Calculated properties

Compound & System & Functional & Remark & C_Q (e²qQ/h) of ¹⁷O [MHz] & Electric-field-gradient (EFG) asymmetry η \\
\hline
amorphous InGaZnO$_{4}$ with a low mass density of 4.75 g cm⁻³ & O atom (bonded to 1 In and 3 Zn; 3.53 Å from the defect) at an O vacancy holding one H (charge +1; as H on metal; the missing O was bonded to 2 In, 1 Ga and 1 Zn; nearest metals Zn at 2.1 Å, Ga at 2.2 Å, In at 2.6 Å, In at 2.7 Å and Ga at 3.3 Å) & DFT-r2SCAN & such values missed their lab check; a learned potential made the glass & -1.55 & 0.27 \\